Q: What does ωB97M-V/SMD//B3LYP-D4 with no outer waters give for the aqueous equilibrium [In(H2O)6]³⁺ + HO2⁻ ⇌ [In(HO2)(H2O)5]²⁺ + H2O (ligand, in any protonation state: peroxide) (remark: this method missed its lab check; the method's mean absolute error on like measurements is 8.1 log units)?
A: The log10 of the association constant at 25 °C is 17.4 and the standard reaction free energy ΔG° at 25 °C is -99.1 kJ mol⁻¹.

Q: What does PBE0-D3(BJ)//ωB97X-D3(BJ) give for the gas-phase dissociation TaF4(OH) → TaF4 + OH (remark: not checked against measurements)?
A: The ΔE_diss(0 K) is 4.89 eV.

Q: What does scalar-relativistic Hartree-Fock give for a neutral O atom interacting with a neutral Xe atom in vacuum (lowest electronic state found, relative to the separate atoms) (remark: not checked against measurements)?
A: The interatomic potential at 1.8 Å is 3.358 eV, the interatomic potential at 2 Å is 2.811 eV, the interatomic potential at 2.2 Å is 1.664 eV, the interatomic potential at 2.4 Å is 0.940 eV, the interatomic potential at 2.6 Å is 0.514 eV and the interatomic potential at 2.8 Å is 0.274 eV.

Task: estimate the r2SCAN-D4//ωB97X-D3(BJ) result for TaO₂⁺ formation from gas-phase TaO₂I (e⁻ + TaO₂I → TaO₂⁺ + I + 2e⁻) (remark: not checked against measurements).
Answer: thermodynamic energy threshold E_thr at 0 K 11.93 eV

Q: What does rev-vdW-DF2 give for the band of the twist of SiH2 bonded to two Si (one mode per cell) at the reacting site before the step H* + H* → H2(g) (with one atom from each of two neighbouring top atoms that aren't dimerised (SiH-H and GeH-H); each site atom also has an outer H) on H-terminated Si(001)-(2×1) (2.4 nm² cell) (remark: not checked against measurements)?
A: The IR intensity per cell from the dynamic dipole normal to the surface is 0.0 km/mol.

Task: estimate the RPBE result for a Si dangling bond back-bonded to three Si atoms near the Al₂O₃/Si(001) interface (0.9 Å into the Si from interface 1, the upper (001) face of Si against Al2O3, total charge 0, reaction: Si• + HF → Si-F + H) (remark: one path at one site in one model; the released atom ends up bonded, not free; not checked against measurements).
Answer: energy of the final state with respect to the neutral dangling bond plus free HF 0.36 eV and reaction energy referenced to isolated reactants, with the products fully separated 1.13 eV

Task: estimate the B2GP-PLYP-D3(BJ)//ωB97X-D3(BJ) result for the gas-phase dissociative ionization e⁻ + ZrEtCl → ZrEt⁺ (rearranged) + Cl + 2 e⁻ (remark: not checked against measurements; a ground state's spin is unsure).
Answer: thermodynamic energy threshold E_thr at 0 K 11.10 eV

Task: estimate the r²SCAN result for In4 Sr1 (space group No. 12) (r2SCAN structure, axes b < c < a).
Answer: resistivity scaling figure of merit ρλ (constant-λ approximation, from orientation-averaged σ) 24.8 ×10⁻¹⁶ Ω m²

Task: estimate the B3LYP-D4/C-PCM result for the splitting of the Si–Si bond of the SiGe model cluster SiH₂(OH)-Si(SiH₃)₂GeH₃ in water with OH⁻ as the etching species (3 further explicit waters, etchant at 1 mol/L, associative path) (remark: this method missed its lab check).
Answer: increase in Gibbs energy at 25 °C across the pair of points setting the barrier in ωB97M-V 65.1 kJ mol⁻¹

Q: What does ωB97M-V//r2SCAN+rVV10 give for the reaction Hf* + 4 Cl* + 4 C2H6(g) → Hf vacancy + Hf(C2H5)4(g) + 4 HCl(g) at a top Hf atom (originally bonded to 4 O and 3 Cl) on chlorinated monoclinic HfO2(-111), with 9.2 Cl per nm² (1.31 nm² cell) (remark: r2SCAN+rVV10 missed its lab check on which materials etch; includes the strain of a crowded layer; may include a rearrangement of the surface)?
A: The overall reaction energy, normalised to the number of atoms removed is 10.96 eV.

Task: estimate the r2SCAN+rVV10 result for dicobalt hexacarbonyl tert-butylacetylene adsorbed on hydroxylated α-Al2O3(0001), with 15.3 bridging OH per nm² (coverage 0.73 per nm², intact).
Answer: shortest O-H···O hydrogen bond length, from surface H to acceptor O 2.16 angstrom, largest change in cobalt-cobalt bond length on adsorption 0.014 angstrom and largest change in Co–C bond distance upon adsorption 0.010 angstrom

Task: estimate the transition-state theory on rev-vdW-DF2//r2SCAN+rVV10 result for the reaction O-H* + MoCl5 → O-MoCl4* + HCl at a full inhibitor layer of ethanol (bound by EtOH + OH* → C2H5O* + H2O; 5.6 per nm²), less one molecule per cell, on native copper oxide modeled as Cu₂O(100) with 5.6 bridging OH nm⁻² (1.43 nm² cell, gas at 10 Pa) (remark: not checked against measurements; an unconfirmed saddle; the separated products may be too high; with estimated vibrations).
Answer: log10 of the net rate per site in s⁻¹ at 250 °C, for this reaction in the absence of competing ones 2.6, log10 of the net rate per site in s⁻¹ at 400 °C, for this reaction in the absence of competing ones 1.9 and log10 of the net rate per site in s⁻¹ at 550 °C, for this reaction in the absence of competing ones 1.5

Q: What does ωB97M(2)//PBE0-D3(BJ) give for the gas-phase reaction Ru(PhEt)(tBu-dad) → Ru(tBu-dad) + PhEt (PhEt: ethylbenzene, tBu-dad: 1,4-di-tert-butyl-1,4-diazabutadiene) (remark: not checked against measurements; far from the other functionals; a ground state's spin is unsure)?
A: The bond dissociation enthalpy at 298 K is 360.8 kJ mol⁻¹.

Q: What does r2SCAN+rVV10 give for the etch step (*Ge)2(*GeH)GeF + HF(g) + H2O(g) → (*Ge)2GeF2 + *GeH2 + H2O(g) (HF breaking the Ge-Ge dimer bond, with H2O as the proton's relay) on H-Ge(100) surface (2×1, 1 H on each dimer atom) (1.28 nm² cell)?
A: The zero-point contribution to the activation barrier measured from the adsorbed reactant is -0.07 eV, the zero-point energy correction to the TS energy with respect to the isolated reactants is 0.10 eV, the ZPVE correction to ΔE_coads of the two molecules in the pre-reaction state is 0.17 eV and the vibrational zero-point energy of the separated products relative to that of the separated reactants is 0.01 eV.

Task: estimate the r2SCAN-D4//ωB97X-D3(BJ) result for the gas-phase ion-pair formation e⁻ + InH3(NHMe2) → InH3⁻ + HNMe2⁺ + e⁻ (remark: not checked against measurements).
Answer: thermodynamic energy threshold E_thr at 0 K 8.20 eV

Task: estimate the harmonic transition-state theory on RPBE//rev-vdW-DF2 result for the surface reaction cyclo[CH₂CHCHCHCHCH](ads) → C₆H₆(ads) + H(ads) on Rh(211).
Answer: log10 k_f(200 °C) in s⁻¹ 8.7, log10 k_f(300 °C) in s⁻¹ 9.5, log10 k_f(400 °C) in s⁻¹ 10.1 and lg(k_rev/s⁻¹) at 300 °C, site-normalised, unit coverages 4.0

Q: What does PBEsol on r2SCAN+rVV10 geometries give for an m-ZrO₂ (1̄11) slab in vacuum (P21/c, 6 cation layers) (bare, doped with 1 Sr for Zr and 1 O vacancy per 44 Å² cell, dopants in the second cation layer) (remark: not checked against measurements)?
A: The dissolution energy of rocksalt SrO with displaced host cations forming monoclinic ZrO₂ is 1.001 eV per Sr and the vacuum-level offset of the doped film minus that of the undoped film (dopant-side face relative to the opposite face) is -0.18 eV.

Q: What does scalar-relativistic r2SCAN give for a neutral Cl atom interacting with a neutral Ba atom in vacuum (lowest electronic state found, spin-unrestricted)?
A: The ⟨S**2⟩ at r = 1.2 Å is 3.76, the ⟨S**2⟩ at r = 1.3 Å is 3.76, the ⟨S**2⟩ at r = 1.4 Å is 0.87, the ⟨S**2⟩ at r = 1.5 Å is 0.76, the ⟨S**2⟩ at r = 1.6 Å is 0.75 and the ⟨S**2⟩ at r = 1.8 Å is 0.75.

Q: What does r2SCAN+rVV10 give for a 6-atom Mo cluster on Al(111) (lowest heaped or upright form)?
A: The minimum Mo–Mo distance within the cluster is 2.36 angstrom, the minimum distance to surface Al atoms is 2.53 angstrom, the cluster-projected net spin moment, Hirshfeld scheme is 0.0 μ_B and the cluster–support adhesion energy, E_adh (gas-phase cluster fixed in the adsorbed geometry as reference, positive for binding) is 12.62 eV.

Q: What does HSE06-D3(BJ)//r2SCAN+rVV10 give for MoO2Cl2 adsorbed on a full inhibitor layer of CF3COOH (bound by CF3COOH + NH2* → C2O2F3* + NH3; 3.4 per nm²), less one molecule per cell, on amorphous Si₃N₄ surface with 4.3 NH₂ nm⁻² and 4.3 NH nm⁻² (1.16 nm² cell) (remark: not checked against measurements; one patch of a glass that a learned potential made; the slab has a lower form)?
A: The energy of molecular adsorption, with negative values meaning bound is -1.03 eV.

Task: estimate the transition-state theory on ωB97M-V//r2SCAN+rVV10 result for the reaction O-H* + Ru(tmm)(CO)3 → O-Ru(CO)3(tmm·H)* (Ru(tmm)(CO)3 = tricarbonyl(trimethylenemethane)ruthenium) at a full inhibitor layer of bis(dimethylamino)dimethylsilane (bound by SiMe2(NMe2)2 + H* → SiC4H12N* + C2H7N; 0.7 per nm²) on methyl-terminated amorphous SiO₂ with residual OH (2.8 Si-CH₃ and 1.4 OH per nm²), a model of SiOCH (1.45 nm² cell, gas at 10 Pa) (remark: not checked against measurements; one patch of a glass that a learned potential made; the slab may have a lower form; with estimated vibrations).
Answer: log10 of the rate constant from the adsorbed state in s⁻¹ at 250 °C -6.1

Task: estimate the r2SCAN+rVV10 result for a 2-atom Pd cluster on bare AlN(10-10) (lowest form found, unreacted with the surface) (remark: this method missed its lab check).
Answer: energy gain per atom on clustering of isolated adatoms (positive if clustering is favourable) 0.19 eV, E_detach (one atom to an isolated adatom) 0.37 eV and E_bind per atom, free-atom reference (positive = stable) 3.24 eV

Task: estimate the B2GP-PLYP-D3(BJ)//ωB97X-D3(BJ) result for electron-impact ion-pair formation from gas-phase SnCl₂(AsH₃) producing SnCl₂⁻ and AsH₃⁺ (remark: not checked against measurements).
Answer: thermodynamic energy threshold E_thr at 0 K 8.51 eV

Task: estimate the ωB97M-V//PBE0-D3(BJ) result for the gas-phase reaction B(OEt)3 → B(OEt)2 + OEt (remark: not checked against measurements).
Answer: bond dissociation enthalpy at 298 K 566.2 kJ mol⁻¹, reaction Gibbs free energy at 298 K and 1 bar 501 kJ mol⁻¹, reaction Gibbs free energy at 500 K and 1 bar 455 kJ mol⁻¹ and reaction Gibbs free energy at 700 K and 1 bar 409 kJ mol⁻¹

Task: estimate the r²SCAN result for vacancy-assisted aluminum migration in C1 W2 (space group No. 162) (on W's site, paired with a vacancy of W) (remark: not checked against measurements; activation energies built on it missed their lab check).
Answer: activation energy for migration in the [001] direction 2.73 eV, E_m (3D), upper bound 3.17 eV and highest transition-state energy among the impurity hops, referenced to the ground-state impurity–vacancy complex 1.06 eV

Q: What does RPBE-D3//r2SCAN+rVV10 give for HfCl₄ adsorbed on H-terminated diamond(111) (one H per surface C) (coverage 1.14 per nm², intact) (remark: not checked against measurements)?
A: The E_ad (negative values indicate attraction to the surface) is -0.39 eV.

Task: estimate the HSE06 result for Ge substitutional at the W site of freestanding single-layer 2H-WSe₂ (remark: the spin is unsure; such sites, shapes and spins missed their lab check).
Answer: net magnetic moment from spin at q = +1 1 μ_B and net magnetic moment from spin at q = 0 2 μ_B

Q: What does r²SCAN give for a substitutional nitrogen impurity (N_O) in an amorphous oxide of Ga and Zn in the atomic ratio 5:1 (at an O site originally bonded to Ga at 1.82 Å, Ga at 1.84 Å, Ga at 1.95 Å) (remark: a learned potential made the glass; not checked against measurements, and a related check on crystals missed; the RPA puts such levels lower in energy; one site in one model; may include the glass's own relaxation; includes a lasting rearrangement of the glass)?
A: The E_c − ε(+/-) is 0.52 eV.

Task: estimate the r²SCAN result for a Zn atom (bonded to 4 O; 3.52 Å from the defect) at interstitial H (charge -1; as H on metal; nearest metals Ga at 1.7 Å, In at 1.9 Å, In at 3.0 Å, Ga at 3.0 Å and In at 3.2 Å) in amorphous In-Ga-Zn oxide (In:Ga:Zn = 2:1:2) (remark: such values missed their lab check; a learned potential made the glass; usually not the lowest form at this charge).
Answer: ⁶⁷Zn NMR quadrupolar coupling parameter C_Q 17.9 MHz and quadrupole asymmetry parameter η 0.71

Task: estimate the PBEsol result for the copper interstitial in monoclinic Ga₂O₃ (in the lowest form on its migration path) (remark: a rival form or path lies close; not checked against measurements).
Answer: Ω_rel for q = +2 with E_F at the valence-band maximum 12.8 Å³ and defect relaxation volume in charge state +2 at E_F = E_CBM 27.5 Å³

Q: What does HSE06+rVV10 on r2SCAN+rVV10 geometries give for lone calcium atom on a free-standing one-layer 1H-MoS₂ membrane with one missing S atom in the top face (remark: the same calculation in r2SCAN+rVV10 missed its lab check)?
A: The depth of the deepest binding site below the free-atom energy (positive if bound) is 4.22 eV and the most favourable site energy, adatom on the perfect sheet taken as zero is -2.67 eV.

Task: estimate the r2SCAN on r2SCAN+rVV10 geometries result for a B atom (in BCl2; bonded to 2 Cl, and to 2 Ru of the surface) of reacted BCl3 (split into BCl2 (on Ru) and Cl (on Al and Ru)) on bare RuAl (110) substrate (coverage 1.00 per nm²) (remark: other products may be lower).
Answer: Bader charge on B in the ground state 0.84 e, Bader charge on B in the core-hole state, including the charge of the hole -0.25 e and change in adsorbate Bader electron population from the ground state to the core-hole state (overestimates electron transfer) 1.30